## NaCa2Ga4 in Immm, no. 71
r2SCAN results
maximum first-shell bond length around calcium: 3.939 Å

## Ca3ScNSb2 in Immm, no. 71
HSE06 results
maximum first-shell bond length around calcium: 2.577 Å

## Ca2PtAu in Amm2, no. 38, uniaxially strained by +1.2% along [100]
r2SCAN results
maximum first-shell bond length around calcium: 3.074 Å
average strain perpendicular to the loading direction: -0.470 %

## titanite-type CaGe2O5 in C2/c, no. 15, at a pressure of 16 GPa
r2SCAN results
maximum first-shell bond length around calcium: 2.479 Å
change in cell volume: -9.169 %

## SrCaMg4O6 in C2/m, no. 12, (001)-plane biaxial strain: +0.5%
HSE06 results
maximum first-shell bond length around calcium: 2.645 Å
ε⊥ (normal to the (001) plane): -0.271 %

## BaCaGeS4 in P21/m, -2% uniaxial strain along [100]
r2SCAN results
maximum first-shell bond length around calcium: 2.961 Å
average strain perpendicular to the loading direction: 0.520 %

## Ca3Mg in Cmcm, no. 63, uniaxially strained by +0.75% along [001]
r2SCAN results
maximum first-shell bond length around calcium: 4.298 Å
average strain perpendicular to the loading direction: -0.309 %